Within r2SCAN+rVV10, the tetragonal MoB (001)/trigonal SrZn2As2 (0001) interface (remark: this method failed a lab check: work of separation) is found to have an interface separation energy of 1.43 J m-2.
Within r2SCAN+rVV10 with HSE06 band edges, BiOCl on Bi2Te2S (remark: this method failed a lab check: barrier for holes) is found to have a valence band lineup (Bi2Te2S measured from BiOCl) of 2.54 eV.
the cubic ZrO2 (110)/cubic TiPtSn (110) interface was studied in r2SCAN+rVV10, where its interface separation energy equals 1.90 J m-2, its shortest nearest-neighbour distance across the interface equals 1.80 Å and its interface dipole (ID) equals -1.84 eV.
Within r2SCAN+rVV10, the rhombohedral Bi4Se3 (0001)/orthorhombic Ca2SnO4 (010) interface (remark: this method failed a lab check: work of separation) is found to have an interface separation energy of 0.503 J m-2.